harmonic transition-state theory on optB88-vdW//rev-vdW-DF2 predicts that the surface reaction AlH(CH$_3$)$_2$Cl* → Al(CH$_3$)$_2$Cl* + H* on the Al-terminated γ-TiAl(110) surface (remark: the same calculation in rev-vdW-DF2 missed its lab check on barriers; the saddle has no imaginary mode on a rigid slab) has a log10 of the backward rate constant in s⁻¹ (300 °C, per site at unit coverages) of 7.6.
harmonic transition-state theory on RPBE//rev-vdW-DF2 gives SiBr$_2$Cl$_2$* dissociation into SiBrCl$_2$* and Br* on the Si-terminated C49-TiSi$_2$(021) surface (a < c < b) (remark: the saddle is mainly another motion than the bond's breaking) a log10 of the backward rate constant in s⁻¹ (300 °C, per site at unit coverages) of -2.5 and a log10 of the reaction probability per collision from the gas (300 °C) of -15.0.
harmonic transition-state theory on optB88-vdW//rev-vdW-DF2 predicts that Al(C5H5)(N(CH$_3$)$_2$)2* decomposition to Al(N(CH$_3$)$_2$)2* and C5H5* on the Al/Co-terminated CoAl(110) slab (remark: the same calculation in rev-vdW-DF2 missed its lab check on barriers) has a log10 of the backward rate constant in s⁻¹ (300 °C, per site at unit coverages) of 8.0 and a log10 of the reaction probability per collision from the gas (300 °C) of 0.0.
harmonic transition-state theory on optB88-vdW//rev-vdW-DF2 gives adsorbed NiCl$_2$ + adsorbed Si → adsorbed NiCl + adsorbed SiCl on Si-terminated NiSi$_2$(111) (remark: the same calculation in rev-vdW-DF2 missed its lab check on barriers; the path may rise further; the barrier may be too low, as DFT didn't follow the whole path; only an estimate, as no saddle converged) a log10 of the backward rate constant in s⁻¹ (300 °C, per site at unit coverages) of 8.8.
harmonic transition-state theory on rev-vdW-DF2 gives Al(CH$_3$)Cl$_2$* → Al(CH$_3$)Cl* + Cl* on Ru(0001) (remark: this method missed its lab check on barriers; the path may not begin at the reactant's pose; no saddle, as the path falls straight to the products) a log10 of the backward rate constant in s⁻¹ (300 °C, per site at unit coverages) of 10.1 and a log10 of the reaction probability per collision from the gas (300 °C) of 0.0.
harmonic transition-state theory on rev-vdW-DF2 gives surface decomposition of SiClCH3* to SiCH3* + Cl* on the Si termination of tetragonal-phase MoSi2(112) (remark: this method missed its lab check on barriers; the surface itself rearranges) a log10 of the backward rate constant in s⁻¹ (300 °C, per site at unit coverages) of 6.9.
harmonic transition-state theory on rev-vdW-DF2 gives the reaction Rh(C2H4)2(acac)* + O* → Rh(C2H4)2* + CH3C(O)2CHC(CH3)O* on Rh(211) (acac: acetylacetonate) (remark: this method missed its lab check on barriers; a pose with a barely broken bond is lower; only an estimate, as no saddle converged) a log10 of the backward rate constant in s⁻¹ (300 °C, per site at unit coverages) of 3.9.
harmonic transition-state theory on rev-vdW-DF2 predicts that the bond-breaking step that turns adsorbed SiCl$_3$N(CH$_3$)$_2$ into adsorbed SiCl$_2$N(CH$_3$)$_2$ plus chlorine adatom on Co/Si-terminated CoSi(100) (remark: this method missed its lab check on barriers; DFT didn't follow the whole path) has a log10 of the backward rate constant in s⁻¹ (300 °C, per site at unit coverages) of -2.1 and a log10 of the reaction probability per collision from the gas (300 °C) of -0.5.